WTeS in #216
functional: r2SCAN
states at the Fermi level per eV per atom of its element (W 5d): 1.13
states at the Fermi level per eV per atom of its element (Te 5s): 0.015
states at the Fermi level per eV per atom of its element (Te 5p): 0.58
states at the Fermi level per eV per atom of its element (S 3p): 0.23

MoFe4Ru in #216
functional: r2SCAN
states at the Fermi level per eV per atom of its element (Mo 4d): 1.30
states at the Fermi level per eV per atom of its element (Fe 3d): 0.92
states at the Fermi level per eV per atom of its element (Ru 4d): 1.29

Th2TlH4 in I4/mcm
functional: r2SCAN
states at the Fermi level per eV per atom of its element (Th 6d): 0.26
states at the Fermi level per eV per atom of its element (Th 5f): 0.21
states at the Fermi level per eV per atom of its element (Tl 6s): 0.019
states at the Fermi level per eV per atom of its element (Tl 6p): 0.23
states at the Fermi level per eV per atom of its element (H 1s): 0.011

ZrRu2 in #227
functional: r2SCAN
states at the Fermi level per eV per atom of its element (Zr 4d): 0.81
states at the Fermi level per eV per atom of its element (Ru 4d): 1.26

Ti2TaPb in #123
functional: r2SCAN
states at the Fermi level per eV per atom of its element (Ti 3d): 0.80
states at the Fermi level per eV per atom of its element (Ta 5d): 0.52
states at the Fermi level per eV per atom of its element (Pb 6s): 0.010
states at the Fermi level per eV per atom of its element (Pb 6p): 0.19

Mg3NiGa3 in #12
functional: r2SCAN
states at the Fermi level per eV per atom of its element (Ni 3d): 0.38
states at the Fermi level per eV per atom of its element (Ga 4s): 0.053
states at the Fermi level per eV per atom of its element (Ga 4p): 0.48

Ba2HfVS6 in Fm-3m
functional: r2SCAN
states at the Fermi level per eV per atom of its element (Ba 5d): 0.093
states at the Fermi level per eV per atom of its element (Hf 5d): 0.076
states at the Fermi level per eV per atom of its element (V 3d): 2.77
states at the Fermi level per eV per atom of its element (S 3p): 0.50

Mg3Ag4Al2 in #12
functional: r2SCAN
states at the Fermi level per eV per atom of its element (Ag 4d): 0.031
states at the Fermi level per eV per atom of its element (Al 3p): 0.35

Sc6Mg5Ge in #65
functional: r2SCAN
states at the Fermi level per eV per atom of its element (Sc 3d): 1.23
states at the Fermi level per eV per atom of its element (Ge 4s): 0.006
states at the Fermi level per eV per atom of its element (Ge 4p): 0.15

EuPtGe3 in #107
functional: r2SCAN
states at the Fermi level per eV per atom of its element (Eu 5d): 0.20
states at the Fermi level per eV per atom of its element (Eu 4f): 0.50
states at the Fermi level per eV per atom of its element (Pt 5d): 0.19
states at the Fermi level per eV per atom of its element (Ge 4s): 0.046
states at the Fermi level per eV per atom of its element (Ge 4p): 0.27

Y5Ru4Cu in #123
functional: r2SCAN
states at the Fermi level per eV per atom of its element (Y 4d): 0.41
states at the Fermi level per eV per atom of its element (Ru 4d): 0.43
states at the Fermi level per eV per atom of its element (Cu 3d): 0.091

Sc5CoIn4 in #123
functional: r2SCAN
states at the Fermi level per eV per atom of its element (Sc 3d): 0.60
states at the Fermi level per eV per atom of its element (Co 3d): 0.14
states at the Fermi level per eV per atom of its element (In 5s): 0.023
states at the Fermi level per eV per atom of its element (In 5p): 0.20

Y3NiCu3 in #12
functional: r2SCAN
states at the Fermi level per eV per atom of its element (Y 4d): 0.86
states at the Fermi level per eV per atom of its element (Ni 3d): 0.33
states at the Fermi level per eV per atom of its element (Cu 3d): 0.072

Zr6AlN in #148
functional: r2SCAN
states at the Fermi level per eV per atom of its element (Zr 4d): 0.97
states at the Fermi level per eV per atom of its element (Al 3p): 0.23
states at the Fermi level per eV per atom of its element (N 2p): 0.11

YTi2Ga2 in I4/mmm
functional: r2SCAN
states at the Fermi level per eV per atom of its element (Y 4d): 0.70
states at the Fermi level per eV per atom of its element (Ti 3d): 1.12
states at the Fermi level per eV per atom of its element (Ga 4s): 0.016
states at the Fermi level per eV per atom of its element (Ga 4p): 0.29

BaPdAl4 in #51
functional: r2SCAN
states at the Fermi level per eV per atom of its element (Ba 5d): 0.32
states at the Fermi level per eV per atom of its element (Pd 4d): 0.11
states at the Fermi level per eV per atom of its element (Al 3p): 0.21

PtTl2 in #140
functional: r2SCAN
states at the Fermi level per eV per atom of its element (Pt 5d): 0.24
states at the Fermi level per eV per atom of its element (Tl 6s): 0.064
states at the Fermi level per eV per atom of its element (Tl 6p): 0.32

AgAu7Al2 in I4/mmm
functional: r2SCAN
states at the Fermi level per eV per atom of its element (Ag 4d): 0.046
states at the Fermi level per eV per atom of its element (Au 5d): 0.083
states at the Fermi level per eV per atom of its element (Al 3p): 0.45

Sc3Ag3Ge2Si in P-62m
functional: r2SCAN
states at the Fermi level per eV per atom of its element (Sc 3d): 0.33
states at the Fermi level per eV per atom of its element (Ag 4d): 0.016
states at the Fermi level per eV per atom of its element (Ge 4s): 0.001
states at the Fermi level per eV per atom of its element (Ge 4p): 0.024
states at the Fermi level per eV per atom of its element (Si 3p): 0.14

Sc8MgZr2 in #12
functional: r2SCAN
states at the Fermi level per eV per atom of its element (Sc 3d): 1.03
states at the Fermi level per eV per atom of its element (Zr 4d): 0.88

Sc3NbRu4 in #139
functional: r2SCAN
states at the Fermi level per eV per atom of its element (Sc 3d): 0.25
states at the Fermi level per eV per atom of its element (Nb 4d): 0.41
states at the Fermi level per eV per atom of its element (Ru 4d): 0.27

ScRuSb in Pnma
functional: r2SCAN
states at the Fermi level per eV per atom of its element (Sc 3d): 0.22
states at the Fermi level per eV per atom of its element (Ru 4d): 0.26
states at the Fermi level per eV per atom of its element (Sb 5s): 0.005
states at the Fermi level per eV per atom of its element (Sb 5p): 0.093

ScHf2Ni4Ge2Si2 in #71
functional: r2SCAN
states at the Fermi level per eV per atom of its element (Sc 3d): 0.90
states at the Fermi level per eV per atom of its element (Hf 5d): 0.48
states at the Fermi level per eV per atom of its element (Ni 3d): 0.75
states at the Fermi level per eV per atom of its element (Ge 4s): 0.013
states at the Fermi level per eV per atom of its element (Ge 4p): 0.18
states at the Fermi level per eV per atom of its element (Si 3p): 0.36

Ca3Ag3Zn in #12
functional: r2SCAN
states at the Fermi level per eV per atom of its element (Ca 3d): 0.47
states at the Fermi level per eV per atom of its element (Ag 4d): 0.026
states at the Fermi level per eV per atom of its element (Zn 3d): 0.005

La2ScPt4Ge3 in #115
functional: r2SCAN
states at the Fermi level per eV per atom of its element (La 5d): 1.07
states at the Fermi level per eV per atom of its element (La 4f): 0.12
states at the Fermi level per eV per atom of its element (Sc 3d): 1.16
states at the Fermi level per eV per atom of its element (Pt 5d): 0.43
states at the Fermi level per eV per atom of its element (Ge 4s): 0.043
states at the Fermi level per eV per atom of its element (Ge 4p): 0.54

BaCa2Zn2Si2 in #166
functional: r2SCAN
states at the Fermi level per eV per atom of its element (Ba 5d): 1.09
states at the Fermi level per eV per atom of its element (Ca 3d): 0.34
states at the Fermi level per eV per atom of its element (Zn 3d): 0.009
states at the Fermi level per eV per atom of its element (Si 3p): 0.14

TiGaAl in #141
functional: r2SCAN
states at the Fermi level per eV per atom of its element (Ti 3d): 0.65
states at the Fermi level per eV per atom of its element (Ga 4s): 0.006
states at the Fermi level per eV per atom of its element (Ga 4p): 0.077
states at the Fermi level per eV per atom of its element (Al 3p): 0.087

La2Ni2Pd5In in #127
functional: r2SCAN
states at the Fermi level per eV per atom of its element (La 5d): 0.38
states at the Fermi level per eV per atom of its element (La 4f): 0.052
states at the Fermi level per eV per atom of its element (Ni 3d): 0.38
states at the Fermi level per eV per atom of its element (Pd 4d): 0.14
states at the Fermi level per eV per atom of its element (In 5s): 0.065
states at the Fermi level per eV per atom of its element (In 5p): 0.71

PtTe2Br in #12
functional: r2SCAN+rVV10
states at the Fermi level per eV per atom of its element (Pt 5d): 0.14
states at the Fermi level per eV per atom of its element (Te 5s): 0.014
states at the Fermi level per eV per atom of its element (Te 5p): 0.50
states at the Fermi level per eV per atom of its element (Br 4p): 0.37

SrLa2Au in #99
functional: r2SCAN
states at the Fermi level per eV per atom of its element (Sr 4d): 0.65
states at the Fermi level per eV per atom of its element (La 5d): 0.96
states at the Fermi level per eV per atom of its element (La 4f): 0.089
states at the Fermi level per eV per atom of its element (Au 5d): 0.062

TiAl5 in #182
functional: r2SCAN
states at the Fermi level per eV per atom of its element (Ti 3d): 0.99
states at the Fermi level per eV per atom of its element (Al 3p): 0.18

ordered MnFe2Ge0.5Si0.5 in #115
functional: r2SCAN
states at the Fermi level per eV per atom of its element (Mn 3d): 0.78
states at the Fermi level per eV per atom of its element (Fe 3d): 0.54
states at the Fermi level per eV per atom of its element (Ge 4s): 0.039
states at the Fermi level per eV per atom of its element (Ge 4p): 0.26
states at the Fermi level per eV per atom of its element (Si 3p): 0.25